Calculated properties

With DFT (r2SCAN), we obtain for C2 Cr1 La2 in P4$_{2}$/mnm an electronic density of states at the Fermi level N(E$_{F}$) of 0.26 per eV per atom. Calculations on Bi1 Ca2 Cd1 P1 in Cmc2$_{1}$ with r²SCAN+rVV10 yield an electron m* (∥ b) of 0.14 m_e, an effective mass of electrons along the crystallographic c axis of 0.17 m_e and an effective electron mass in the a direction of 0.20 m_e. With DFT (r2SCAN), we obtain for Ag2HfS3 in C2/m a hole effective mass along b of 0.50 m_e, a hole eff. mass (3° from bc-plane normal) of 0.68 m_e and a m$_{h}$ at 3° to [001] of 0.98 m_e. Calculations on Ag1 In2 Pt2 in P4/mbm with DFT (r2SCAN) yield a CIE 1976 lightness of 83, a colour parameter a* of 1, a color parameter b* of 5 and a CIELAB chroma C* of 5. With DFT (r2SCAN), we obtain for TaRh4Zn3 in P4/mmm a wavelength of the reflectance dip of 740 nm and a dip reflectivity R$_{dip}$ of 50 %. Calculations on gallium(II) telluride in C2/m with r²SCAN+rVV10 yield a hole density-of-states effective mass of 0.40 m_e, a N$_{V}$ (300 K) of 6.4e+18 cm^-3 and a splitting of the top two valence bands of 0.95 eV. With r²SCAN+rVV10, we obtain for Br8 Hg2 Pt1 Tl2 in C2/m an occupation n_6s per Tl atom of 2.0, a band center ε_6s − E$_{VBM}$ of occupied Tl states of -3.86 eV, an occupation n_6p per Tl atom of 0.8, an occupation n_5d per Hg atom of 9.9, a band center ε_5d − E$_{VBM}$ of occupied Hg states of -6.58 eV and an occupation n_5d per Pt atom of 8.8. Calculations on YCuAl3 in I4mm with DFT (r2SCAN) yield an imaginary part of the dielectric constant due to interband transitions at 3 eV of 18 and an imaginary part of the dielectric constant due to interband transitions at 5 eV of 6.9. Calculations on Ag2 Al1 Mg1 Se4 in I$\bar{4}$ with r²SCAN+rVV10 yield a second-order elastic constant C$_{11}$ of 66.4 GPa, a second-order elastic constant C$_{12}$ of 57.8 GPa, a second-order elastic constant C$_{13}$ of 50.8 GPa, a second-order elastic constant C$_{33}$ of 59.3 GPa, a second-order elastic constant C$_{44}$ of 11.9 GPa and a second-order elastic constant C$_{66}$ of 19.3 GPa. With DFT (r2SCAN), we obtain for Ba1 Ge2 Rh1 in Cmcm an average net Bader charge per Ba atom of 1.24 e, an average net Bader charge per Rh atom of -0.75 e and an average net Bader charge per Ge atom of -0.25 e. With r²SCAN shifted to the HSE06 gap, we obtain for Li5 S4 Sb1 in Immm a zero-frequency electronic refractive index of 2.54, an ε$_{∞}$ of 6.45, an index of refraction at 589 nm of 2.86, a long-wavelength Δn of 0.093, a birefringence Δn at 589 nm of 0.179 and a threshold energy for direct absorption of 1 per micrometer of 2.27 eV. Calculations on Ag1 Au2 Sn8 in C2/m with DFT (r2SCAN) yield an imaginary part of the dielectric constant due to interband transitions at 0.5 eV of 169, an imaginary part of the dielectric constant due to interband transitions at 0.75 eV of 102, an imaginary part of the dielectric constant due to interband transitions at 1 eV of 76, an imaginary part of the dielectric constant due to interband transitions at 1.25 eV of 54, an imaginary part of the dielectric constant due to interband transitions at 1.5 eV of 41 and an imaginary part of the dielectric constant due to interband transitions at 2 eV of 27. With r²SCAN+U, we obtain for Ba3 O9 Pa1 Pu2 in C2/m a Pu spin moment magnitude (with SOC) of 3.73 μB. Calculations on C$_{19}$H$_{17}$BrO$_{2}$ in P$\bar{1}$ with r²SCAN+rVV10 yield a calculated band gap of 3.5 eV. With DFT (r2SCAN), we obtain for CaTa2Ru3 in P4/mmm a calculated band gap with SOC of 0.00 eV. Calculations on NiPd2Sb2 in Ibam with DFT (r2SCAN) yield a spectral width of the indefinite-permittivity range of 0.00 eV and an absorptive part ε$_{2}$ of the interband dielectric function averaged from 800 to 2500 nm of 39. With hybrid DFT (HSE06), we obtain for Ac1 La1 Rb2 Se4 in P2/m a calculated band gap of 3.1 eV. Calculations on Al1 Ca1 O5 Ta1 in P2$_{1}$/c with DFT (r2SCAN) yield a hole effective mass at 2° from [10$\bar{1}$] of 2.2 m_e, a hole effective mass at 6° from [101] of 2.6 m_e and a hole effective mass along b of 7.3 m_e. With DFT (r2SCAN), we obtain for Pt3 Si4 in C2/m a N(E$_{F}$) including spin-orbit coupling of 0.30 per eV per atom and a cohesive energy E$_{c}$ including the spin-orbit interaction of 5.39 eV/atom. With r²SCAN+rVV10, we obtain for cesium auride oxide in P6$_{3}$/mmc a ΔH$_{f}$ of -0.9 eV/atom. Calculations on In1 S8 Zr4 in R$\bar{3}$m with r²SCAN+rVV10 yield a PDOS(E$_{F}$) of indium 5s orbitals per eV per atom of In of 0.081, a PDOS(E$_{F}$) of indium 5p orbitals per eV per atom of In of 0.032, a PDOS(E$_{F}$) of zirconium 4d orbitals per eV per atom of Zr of 0.70 and a PDOS(E$_{F}$) of sulfur 3p orbitals per eV per atom of S of 0.090. With r²SCAN shifted to the HSE06 gap, we obtain for O12 Pb3 Yb4 in P$\bar{1}$ a zero-frequency electronic refractive index of 2.17, an ε$_{∞}$ of 4.70, an index of refraction at 589 nm of 2.28, a long-wavelength Δn of 0.062, a birefringence Δn at 589 nm of 0.063 and a threshold energy for direct absorption of 1 per micrometer of 2.62 eV. With r²SCAN+rVV10, we obtain for Y5Sb4S in I4/m a shear modulus of elasticity of 44.5 GPa, a Young's modulus E of 110 GPa, a Poisson's coefficient ν of 0.24, a calculated density of 5.75 g cm⁻³, a bulk modulus B of 70.3 GPa and a universal elastic anisotropy index of 0.99. Calculations on Pt1 Rh2 Zn1 in I$\bar{4}$m2 with DFT (r2SCAN) yield a PDOS(E$_{F}$) of rhodium 4d orbitals per eV per atom of Rh of 1.16, a PDOS(E$_{F}$) of platinum 5d orbitals per eV per atom of Pt of 0.59 and a PDOS(E$_{F}$) of zinc 3d orbitals per eV per atom of Zn of 0.011. With r²SCAN+rVV10, we obtain for Ba5CrN5 in C2/m an average net Bader charge per Ba atom of 1.27 e, an average net Bader charge per Cr atom of 1.73 e and an average net Bader charge per N atom of -1.55 e. Calculations on PbIn2I8 in C2/m with r²SCAN+rVV10 yield a closest In–I contact distance of 2.69 angstrom and a closest Pb–I contact distance of 3.22 angstrom. Calculations on Ga1 Mg1 Pt1 Ti1 in F$\bar{4}$3m with DFT (r2SCAN) yield an average net Bader charge per Mg atom of 1.61 e, an average net Bader charge per Ti atom of 1.39 e, an average net Bader charge per Pt atom of -2.24 e and an average net Bader charge per Ga atom of -0.76 e. With DFT (r2SCAN), we obtain for CaMnFeGe2 in I-4m2 a PDOS(E$_{F}$) of calcium 3d orbitals per eV per atom of Ca of 0.097, a PDOS(E$_{F}$) of manganese 3d orbitals per eV per atom of Mn of 0.23, a PDOS(E$_{F}$) of iron 3d orbitals per eV per atom of Fe of 0.57, a PDOS(E$_{F}$) of germanium 4s orbitals per eV per atom of Ge of 0.002 and a PDOS(E$_{F}$) of germanium 4p orbitals per eV per atom of Ge of 0.12. Calculations on Cu3 Mg4 Pd1 in P4/mmm with DFT (r2SCAN) yield an imaginary part of the dielectric constant due to interband transitions at 3 eV of 5.8 and an imaginary part of the dielectric constant due to interband transitions at 5 eV of 3.8. With DFT (r2SCAN), we obtain for C4 Nb1 Sc1 Ta2 in P2/m a shear modulus of elasticity of 215 GPa, a Young's modulus E of 516 GPa, a Poisson's coefficient ν of 0.20, a calculated density of 10 g cm⁻³, a bulk modulus B of 287 GPa and a universal elastic anisotropy index of 0.08. Calculations on Ce1 Cl6 Li1 Na1 in P$\bar{3}$1c with hybrid DFT (HSE06) yield a calculated direct band gap of 3.18 eV and a calculated band gap with SOC of 3.09 eV. Calculations on HoPtGa in Pnma with DFT (r2SCAN) yield a mean Bader atomic volume of holmium of 15.5 Å3, a mean Bader atomic volume of platinum of 26.1 Å3 and a mean Bader atomic volume of gallium of 15.6 Å3.